KAgReBr₅Cl (#1) was studied in r2SCANh (remark: doubtful: it includes the strain energy of another functional's geometry), where its mixing energy relative to KAgReCl₆ and KAgReBr₆ in the P312 structure equals -1.237 meV per atom.
Within DFT-r2SCAN, a (100)-oriented CaCuPtGe₂ surface (#119) (6.3 Å thick film) is found to have a work function of 3.97 eV.
NbMn₄P₂ (#136) was studied in vdW-DF2, where its density of electronic states g(E) within roughly 0.4 eV on either side of the Fermi level equals 0.967 states/eV per atom.
pyrite-type PdN₂ was studied in r2SCAN+D3(BJ)-ATM+SOC, where its calculated energy of the lowest unoccupied state relative to the highest occupied state equals 0.015 eV.
Within DFT-HSE06, a (010)-oriented BaZnGa surface (#62) (9.7 Å thick film) is found to have a calculated bandgap of 0.00 eV.
AgCuAu2Sn2 (Cmme) was studied in PET-OMat-S (machine-learned potential), where its min. optical phonon freq. at Γ (imag. as negative) equals 30.56 cm⁻¹.
Within HSEsol, Ta₂Nb₉ (#12) is found to have a density of electronic states g(E) within roughly 0.4 eV on either side of the Fermi level of 1.187 states/eV per atom.
a (100)-oriented BeAg₂SnS₄ surface (#82) (11.3 Å thick film) was studied in DFT-HSE06, where its calculated smallest valence-to-conduction band gap at the same k-point equals 2.499 eV.
Within DFT-PBEsol, a slab model of the (100) surface of Pd₈CuIn₂ (ca. 13 Å thick, in the ordered crystal's own setting) is found to have a unit cell dimension a of 4.046 angstrom, a cell parameter along the b axis of 6.209 angstrom, an average nearest-neighbour interatomic distance of 2.653 angstrom and a geometric thickness (center to center of the outermost atoms) of 12.31 angstrom.
Tl incorporated on the Pb sublattice (site 2 of 2) in Pb₆S₅ (#12) (1 out of 18) was studied in DFT-PBEsol, where its density of electronic states g(E) within roughly 0.4 eV on either side of the Fermi level equals 0.218 states/eV per atom.
Li₂YLuF₈ (#82) was studied in DFT (LDA) (remark: doubtful: it includes the strain energy of another functional's geometry), where its mixing energy relative to LiYF₄ and LiLuF₄ in the I41/a structure equals 0.190 meV per atom.
Within r2SCAN+rVV10, Mo2STeSe2 (Pm) is found to have a density of electronic states g(E) within roughly 0.4 eV on either side of the Fermi level of 0.281 states/eV per atom and a mixing energy relative to Mo₂STe₃ and Mo₂SSe₃ in the Pm structure of -13.25 meV per atom.
Within MACE-MPA-0 (machine-learned potential), ordered Ti₄Sn₀.₅Ge₀.₅N₂O (#44) is found to have an arithmetic mean of the Voigt and Reuss shear moduli of 93.94 GPa, a Hill Young's modulus E_H of 236.3 GPa, a maximum zone-centre vibrational frequency of the computational cell of 538.5 cm⁻¹, a mixing energy relative to Ti₄SnN₂O and Ti₄GeN₂O in the P6̄m2 structure of 5.770 meV per atom, a Poisson's ratio ν_H in the Hill approximation of 0.258 and a speed of sound (longitudinal, polycrystalline) of 6.955 km/s.
Bi incorporated on the Se sublattice (site 2 of 3) in Mg₂Pb₅S₄Se₃ (#8) (1 out of 9) was studied in DFT-PBEsol, where its substitutional energy equals 2.57 eV.
Within MACE-MPA-0 (machine-learned potential), a (001)-oriented LiRuO₃ surface (#62) (5.0 Å thick film) is found to have a surface formation energy of 0.90 J/m².
Hf₆ZrTi₂ (#191) was studied in HSEsol, where its calculated bandgap equals 0.00 eV.